First-principles data

MoTiP2 (Imm2)
functional: SevenNet-l3i5 (machine-learned potential)
bulk modulus: 165 GPa

titanium orthosilicate (TiSiO4) (Cmmm)
functional: DFT-PBE
bulk modulus: 241 GPa

PdNi3Ge2Si2 (Pm)
functional: DFT-PBE
bulk modulus: 143 GPa

Ti2CN (P4/mmm)
functional: GFN1-xTB (tight binding)
bulk modulus: 257 GPa

Zn2MgLiCaBa (Pm)
functional: SevenNet-0 (machine-learned potential)
bulk modulus: 24 GPa

AlGa2P2As (Cm)
functional: DFT-PBEsol
bulk modulus: 80 GPa

Zn2Cd3S3TeSe (P1)
functional: Stillinger-Weber (force field)
bulk modulus: 66 GPa

WTiAgNaO6 (R3)
functional: DFT-PBE
bulk modulus: 115 GPa

chalcopyrite BeGeAs2
functional: DFT-r2SCAN
bulk modulus: 78 GPa

Sc2GeSiO7 (Cm)
functional: SevenNet-l3i5 (machine-learned potential)
bulk modulus: 147 GPa

NbHfN2 (P-6m2)
functional: PET-MAD-S 1.6 (machine-learned potential)
bulk modulus: 238 GPa

SnSi6C7 (R3m)
functional: PET-OMat-S (machine-learned potential)
bulk modulus: 186 GPa

Al6Ag2NiPt (Cm)
functional: SevenNet-0 (machine-learned potential)
bulk modulus: 112 GPa

WGeSi (I4mm)
functional: SevenNet-l3i5 (machine-learned potential)
bulk modulus: 216 GPa

W3ZrO8 (P1)
functional: SevenNet-0 (machine-learned potential)
remark: doubtful: it relaxed to a cell whose proportions differ from the given one's by over 8%
bulk modulus: 168 GPa

SnSi5C6 (P3m1)
functional: GFN1-xTB (tight binding)
bulk modulus: 201 GPa